LDA run on AuAl2S3I [Cm] (remark: doubtful: it includes the strain energy of another functional's geometry) finished: energy of formation = -0.83 eV per atom
rVV10 run on CuAlTe2 [Pm], at 0.5 GPa (remark: without LO-TO splitting) finished: top optical phonon = 324 cm⁻¹
TASK run on monoclinic BaSrScNbO6 [Cm], -0.5% biaxial strain in the (001) plane finished: calculated smallest direct gap = 3.952 eV
PBEsol run on trigonal Fe2Zn2Ge [P-3m1] finished: energy of formation = 0.01 eV per atom
HSE06+D3(BJ) run on 3R-TaS2, -1% uniaxial strain along [0001] finished: lowest optical phonon at the zone centre (negative if imaginary) = 249.7 cm⁻¹
r²SCAN run on Pb2IrBiO6 [R-3] finished: energy of formation = -1.06 eV per atom
PET-OMat-S (machine-learned potential) run on orthorhombic GaAlNAs [P2221] (remark: without LO-TO splitting) finished: top optical phonon = 520 cm⁻¹
r2SCAN+D3(BJ) run on trigonal TiPt2S2Se4 [P3m1] finished: volume = 21.0 Å³ per atom